amorphous InGaZnO4, Zn atom (bonded to 5 O; 2.84 Å from the defect) at interstitial H (charge -1; as H on metal; nearest metals Zn at 1.6 Å, In at 2.1 Å, Zn at 2.8 Å, In at 3.0 Å and Ga at 3.3 Å) / r²SCAN (remark: not checked against measurements; a learned potential made the glass; usually not the lowest form at this charge; without the cell's charged background, about 0.2 eV higher per unit of positive charge; with the core hole its sign may differ) / initial-state Zn 1s binding energy relative to the average for zinc in the defect-free film -0.02 eV / initial-state contribution to the Zn 1s binding energy shift, referenced to the same atom with no defect present 0.29 eV
amorphous oxide with a metal composition of In:Ga:Zn = 4:2:3, Zn atom (bonded to 4 O; 3.55 Å from the defect) at an O vacancy holding two H (charge 0; as two H on metals; the missing O was bonded to 2 In and 2 Ga; nearest metals Ga at 1.7 Å, Ga at 2.2 Å, In at 2.4 Å, In at 2.4 Å and Zn at 3.6 Å) / r²SCAN (remark: not checked against measurements; a learned potential made the glass; with the core hole its sign may differ) / initial-state Zn 1s binding energy relative to the average for zinc in the defect-free film 0.01 eV / initial-state contribution to the Zn 1s binding energy shift, referenced to the same atom with no defect present 0.06 eV
amorphous ternary oxide containing gallium and zinc in a mole ratio of 1 to 5, Zn atom (bonded to 4 O; 3.28 Å from the defect) at an O vacancy (charge 0; the missing O was bonded to 2 Ga and 1 Zn; nearest metals Ga at 1.4 Å, Ga at 1.6 Å, Zn at 1.7 Å, Zn at 3.3 Å and Zn at 3.4 Å) / r²SCAN (remark: not checked against measurements; a learned potential made the glass; with the core hole its sign may differ) / initial-state Zn 1s binding energy relative to the average for zinc in the defect-free film -0.14 eV / initial-state contribution to the Zn 1s binding energy shift, referenced to the same atom with no defect present -0.15 eV
amorphous ternary oxide containing indium and zinc in a mole ratio of 1 to 2, Zn atom (neighbours O at 1.91, 1.94 and 1.95 Å; H at 1.70 Å; nearest metal In at 2.87 Å; 1.7 Å from the defect) at an O vacancy holding one H (charge -1; as H on metal; the missing O was bonded to 2 In and 2 Zn; nearest metals Zn at 1.9 Å, Zn at 2.0 Å, In at 2.2 Å, In at 2.4 Å and Zn at 3.3 Å) / r²SCAN (remark: not checked against measurements; a learned potential made the glass; it may ionize in a larger cell; metals trap two of the electrons, and in HSE06 such forms are almost never as stable as charge +1; without the cell's charged background, about 0.2 eV higher per unit of positive charge; with the core hole its sign may differ) / initial-state Zn 1s binding energy relative to the average for zinc in the defect-free film 0.49 eV / initial-state contribution to the Zn 1s binding energy shift, referenced to the same atom with no defect present 0.53 eV